Within transition-state theory on rev-vdW-DF2//r²SCAN+rVV10, the reaction Si3H8 → SiH(SiH3)2* + H* on Cl-terminated Si0.5Ge0.5(100)-(2×1) (one Cl per dimer atom) (1.22 nm² supercell, gas pressure 10 Pa) (remark: this method missed its lab check on sticking probabilities; one random arrangement of the alloy; the product can fall back, so it assumes a further step that takes 1 s; with estimated vibrations) is found to have a log10 of the net rate per site in s⁻¹ at 150 °C, ignoring competing reactions of -17.0, a log10 of the net rate per site in s⁻¹ at 250 °C, ignoring competing reactions of -16.4, a log10 of the net rate per site in s⁻¹ at 350 °C, ignoring competing reactions of -16.0 and a log10 of the net rate per site in s⁻¹ at 450 °C, ignoring competing reactions of -15.8.
Within r²SCAN+rVV10, MoCl5 adsorbed on a full inhibitor layer of aniline (bound by aniline + OH* → C6H6N* + H2O; 3.3 per nm²) on hydroxylated hexagonal La2O3(0001) (10.0 OH/nm²) (surface cell area 1.20 nm²) (remark: the adsorbed precursor is ionized, so this holds only at about one per cell; the slab has a lower form; the surface has many forms, and lower ones may exist) is found to have a minimum interatomic distance between Cl of the adsorbed molecule and H of the inhibitor layer of 2.63 Å, a height of the precursor Mo atom above the topmost heavy atom of the undisturbed layer of 1.2 Å and a total Bader charge of the adsorbed molecule of -0.61 e.
Within rev-vdW-DF2//r²SCAN+rVV10, the reaction O-H* + Ta(NtBu)(NMe2)3 → O-Ta(NtBu)(NMe2)2* + HNMe2 (Ta(NtBu)(NMe2)3 = (tert-butylimido)tris(dimethylamido)tantalum) at a full inhibitor layer of (dimethylamino)trimethylsilane (bound by SiMe3(NMe2) + H* → SiC3H9* + C2H7N; 2.8 per nm²) on amorphous SiO2 surface with an OH density of 4.1 nm⁻² (surface cell area 1.45 nm²) (remark: not checked against measurements; from a constrained structure, not a true saddle; one patch of a glass that a learned potential made; the slab has a lower form) is found to have a ΔETS (vs. separated reactants) of 1.59 eV, a barrier height measured from the adsorbed state of 2.18 eV and a change in transition-state energy on inhibition, inhibited minus uninhibited, most favourable site on each surface of 2.79 eV.
The reaction O-H* + HfCp(NMe2)3 → O-Hf(NMe2)3* + CpH (HfCp(NMe2)3 = (cyclopentadienyl)tris(dimethylamido)hafnium) on OH/4H-SiC(0001) (one OH on every first-layer Si) (surface cell area 0.98 nm²) was studied in ωB97M-V//r²SCAN+rVV10 (remark: not checked against measurements; on the hexagonally stacked one of this polytype's two terraces; other bonds change too; the gaseous product is hardly bound there), where its reaction energy from the separated reactants to the adsorbed products equals -0.73 eV.
Within transition-state theory on rev-vdW-DF2//r²SCAN+rVV10, the reaction [C4H9S]* + MoCl5 → Cl* + [C4H9S]MoCl4 at a full inhibitor layer of butanethiol (bound by BuSH → C4H9S* + ½ H2; 5.9 per nm²) on bare Cu(100) (1.01 nm² cell, gas at 10 Pa) (remark: not checked against measurements; a lower path may exist; an inhibitor lifts off the surface, over an unknown barrier; each molecule is taken to wait as the bound ion; from a constrained structure, not a true saddle; includes a rearrangement of the surface; other bonds change too; the adsorbed precursor is ionized, so this holds only at about one per cell; the top may be a constrained point on the way into the layer; with estimated vibrations) is found to have an Arrhenius Ea of the reaction from the adsorbed state at 400 °C of 2.03 eV and a log k (base 10, k in s⁻¹) for the surface reaction from the adsorbed state at 400 °C of -3.0.
The reaction O-H* + MoO2Cl2 → O-MoO2Cl* + HCl at a full inhibitor layer of butanethiol (bound by BuSH + OH* → C4H9S* + H2O; 3.0 per nm²) on hydroxylated m-ZrO2(-111) with 4.5 bridging OH/nm² (surface cell area 1.33 nm²) was studied in r²SCAN+rVV10 (remark: not checked against measurements; from a constrained structure, not a true saddle; the products lie above the transition state), where its ΔETS (vs. separated reactants) equals -0.97 eV and its change in transition-state energy on inhibition, inhibited minus uninhibited, most favourable site on each surface equals 1.20 eV.
Within rev-vdW-DF2//r²SCAN+rVV10, the reaction Hf(NEtMe)4 → Hf(NEtMe)3* + NEtMe* (Hf(NEtMe)4 = tetrakis(ethylmethylamido)hafnium) on uncovered cubic TaN(100) in a distorted form (surface cell area 1.54 nm²) (remark: not checked against measurements; a structure isn't fully relaxed; its electronic state is in doubt; the ideal slab's distortion is peculiar to this cell) is found to have a reaction energy from the separated reactants to the adsorbed products of -3.33 eV.
The reaction [C6H6N]* + Ru(tmm)(CO)3 → [C6H6N]Ru(tmm)(CO)2* + CO (Ru(tmm)(CO)3 = tricarbonyl(trimethylenemethane)ruthenium) at a full inhibitor layer of aniline (bound by aniline + OH* → C6H6N* + H2O; 4.3 per nm²), less one molecule per cell, on amorphous InGaZnO4 surface with an OH density of 6.9 nm⁻² (surface cell area 1.16 nm²) was studied in rev-vdW-DF2//r²SCAN+rVV10 (remark: not checked against measurements; a spectator ligand has slipped on or left its metal; one patch of a glass that a learned potential made; the slab has a lower form), where its reaction energy from the separated reactants to the adsorbed products equals 2.64 eV and its reaction energy from the separated reactants to the separated products equals 2.78 eV.
The reaction [C4H9S]* + MoO2Cl2 → Cl* + [C4H9S]MoO2Cl at a full inhibitor layer of butanethiol (bound by BuSH + OH* → C4H9S* + H2O; 5.7 per nm²), less one molecule per cell, on w-CoO(0001) with a bridging OH density of 5.7 × 10¹⁴ cm⁻² (Co native oxide model) (1.40 nm² supercell, gas pressure 10 Pa) was studied in transition-state theory on optB88-vdW//r²SCAN+rVV10 (remark: not checked against measurements; from a constrained structure, not a true saddle; its electronic state is in doubt; other bonds change too; the separated products may be too high; the top may be a constrained point on the way into the layer; this method nearly closes the oxide's gap; with estimated vibrations), where its log10 of the net rate per site in s⁻¹ at 250 °C, ignoring competing reactions equals -5.1, its log10 of the net rate per site in s⁻¹ at 400 °C, ignoring competing reactions equals -4.1 and its log10 of the net rate per site in s⁻¹ at 550 °C, ignoring competing reactions equals -3.4.
Within rev-vdW-DF2//r²SCAN+rVV10, the reaction HfCl4 → HfCl3* + Cl* at a full inhibitor layer of butanethiol (bound by BuSH → C4H9S* + ½ H2; 5.7 per nm²), less one molecule per cell, on Ru(0001)-(2×2)-O (0.25 ML, hcp sites) (surface cell area 1.76 nm²) (remark: not checked against measurements; the inhibitors move aside, over an unknown barrier; the reference layer relaxed to a lower form) is found to have a reaction energy from the separated reactants to the adsorbed products of -0.29 eV.
Within r²SCAN+rVV10, H2 adsorbed on a full inhibitor layer of CF3COOH (bound by CF3COOH → C2OF3* + O* + ½ H2; 3.4 per nm²) on bare W(110) (1.48 nm² cell) is found to have an adsorption-induced change in cell dipole moment, positive with the positive end outward of 0.07 e Å, a Φ(with adsorbate) − Φ(without adsorbate) of -0.09 eV, a zero-point energy correction to the adsorption energy of 0.13 eV and an adsorption entropy from harmonic vibrational frequencies at 250 °C and 1 bar of -122 J/(mol K).
Within transition-state theory on rev-vdW-DF2//r²SCAN+rVV10, bis(cyclopentadienyl)cobalt adsorbed on clean Mo(110) (surface cell area 1.12 nm²) (remark: this method missed its lab check on desorption; crowded by its periodic images; the adsorbed molecule has a nearly broken bond) is found to have an Arrhenius Ea for molecular desorption at 250 °C of 4.42 eV, a log10 of the molecular desorption rate constant in s⁻¹ at 150 °C of -32.5, a log10 of the molecular desorption rate constant in s⁻¹ at 250 °C of -22.4, a log10 of the molecular desorption rate constant in s⁻¹ at 350 °C of -15.6 and a log10 of the molecular desorption rate constant in s⁻¹ at 450 °C of -10.7.
Within transition-state theory on r²SCAN+rVV10, the reaction Ru(tmm)(CO)3 → Ru(tmm)(CO)2* + CO (Ru(tmm)(CO)3 = tricarbonyl(trimethylenemethane)ruthenium) at a full inhibitor layer of 3-hexyne (bound by hexyne + H* → C6H11*; 2.7 per nm²) on amorphous WO3 with 4.1 × 10¹⁴ OH/cm² (model of W native oxide) (1.46 nm² supercell, gas pressure 10 Pa) (remark: not checked against measurements; one patch of a glass that a learned potential made; with estimated vibrations) is found to have an Arrhenius activation energy for product desorption into the gas phase at 250 °C of 0.11 eV, a log10 of the attempt frequency for desorption of the volatile product in s⁻¹ at 250 °C of 14.1 and a log10 of the desorption rate constant of the gaseous product in s⁻¹ at 250 °C of 13.0.
Within transition-state theory on HSE06-D3(BJ)//r²SCAN+rVV10, the reaction [C5H7O2]* + Ru(PhEt)(Et-chd) → [C5H7O2]Ru(PhEt)* + Et-chd (Ru(PhEt)(Et-chd) = (1-ethyl-1,4-cyclohexadiene)(ethylbenzene)ruthenium) at a full inhibitor layer of acetylacetone (enol) (bound by Hacac + NH2* → C5H7O2* + NH3; 3.4 per nm²) on amorphous Si3N4, surface groups: 4.3 NH2/nm² + 4.3 NH/nm² (1.16 nm² supercell, gas pressure 10 Pa) (remark: not checked against measurements; crowded by its periodic images; from a constrained structure, not a true saddle; its edge-sharing tetrahedra may be unusually reactive; one patch of a glass that a learned potential made; the products lie above the transition state; the slab has a lower form; with estimated vibrations) is found to have a log10 of the net rate per site in s⁻¹ at 150 °C, ignoring competing reactions of -22.4, a log10 of the net rate per site in s⁻¹ at 250 °C, ignoring competing reactions of -17.3 and a log10 of the net rate per site in s⁻¹ at 350 °C, ignoring competing reactions of -13.9.
Within optB88-vdW//r²SCAN+rVV10, an inhibitor layer of butanethiol (bound by BuSH → C4H9S* + ½ H2) on clean Ir(111) (surface cell area 1.59 nm²) (remark: r2SCAN+rVV10 missed its lab check on layers' densities and losses) is found to have a maximum coverage before sites run out or added molecules gain over 1.9 eV less than the first of 6.3 molecules per nm².
MoO2Cl2 adsorbed on a full inhibitor layer of (dimethylamino)trimethylsilane (bound by SiMe3(NMe2) → SiC5H14N* + H*; 2.7 per nm²), less one molecule per cell, on clean (111) face of CoSi2 exposing a Si-Co-Si triple layer (surface cell area 1.10 nm²) was studied in rev-vdW-DF2//r²SCAN+rVV10 (remark: not checked against measurements), where its energy change on adsorption of the intact molecule (negative if bound) equals -2.28 eV.